Computed values

Crystal & Space group & System & Theory & Remark & Result \\
\hline
LaSeCl & Pmmn & - & r²SCAN+D3(BJ) & doubtful: two programs disagree under rev-vdW-DF2 & effective mass of electrons 1.55 mₑ \\
MoPd4Ag & Pmmm & +2.4% biaxial strain in the (010) plane, other dimensions held & WC & - & density of states within about 0.2 eV of the Fermi energy 0.617 states/eV per atom \\
Hf2TlN & No. 160 & - & MACE-MPA-0 (machine-learned potential) & - & Voigt–Reuss–Hill shear modulus 60.48 GPa; VRH-averaged elastic modulus E 157.1 GPa; elastic stiffness constant C$_{11}$ 216.9 GPa; elastic stiffness constant C$_{12}$ 77.19 GPa; elastic stiffness constant C$_{13}$ 88.95 GPa; elastic stiffness constant C$_{33}$ 230.0 GPa \\
Y$_{2}$Zr$_{2}$Rh$_{3}$ & R-3m & biaxially strained by +1% in the (0001) plane & r2SCAN & - & density of states within about 0.2 eV of the Fermi energy 0.527 states/eV per atom; strain energy 1.618 meV atom⁻¹; mean biaxial stress (tension positive) 1.355 GPa \\
Ni$_{3}$PdInBi & P-6m2 & - & PET-OMat-S (machine-learned potential) & - & average volume per atom 16.0 A^3/atom \\
Co$_{2}$PdNi$_{6}$ & C2/m & - & MACE-MPA-0 (machine-learned potential) & - & lowest optical-branch frequency at the BZ center (negative for an imaginary mode) 116.4 cm⁻¹ \\
manganese aluminum boride MAB phase & Cmmm & - & rVV10 & - & magnetization M 0.13 Bohr magnetons per atom \\
Ca$_{4}$Sb$_{2}$S & I4/mmm & - & PBEsol & - & hole effective mass (harmonic mean over directions) 0.282 mₑ \\
ordered CdS$_{0.2}$Se$_{0.2}$Te$_{0.6}$ & R3m & - & HSE06 & - & calculated direct gap E$_{g}$,dir 1.006 eV \\
Ta$_{2}$Sn$_{3}$S$_{10}$ & P-3m1 & - & LDA & - & density of states within about 0.4 eV of the Fermi energy 0.259 states/eV per atom \\
AgCd2AlSe4 & Cm & - & PBEsol & - & calculated direct gap E$_{g}$,dir 0.208 eV \\
Rb$_{2}$ScSbSe$_{4}$ & P2/m & - & DD-r²SCANH & - & calculated direct gap E$_{g}$,dir 2.158 eV \\